Task: estimate the PET-MAD-S 1.6 (machine-learned potential) result for KLaZr2O6 (space group I-42m) (+1.6% biaxial strain in the (001) plane).
Answer: strain energy per atom 6.072 meV per atom and average in-plane stress (tensile positive) 4.304 GPa

Task: estimate the MACE-MPA-0 (machine-learned potential) result for SbGaNP (space group Pm) (+1.5% uniaxial strain along [001]).
Answer: strain energy per atom 0.568 meV per atom and applied uniaxial stress (σ > 0 for tension) 0.664 GPa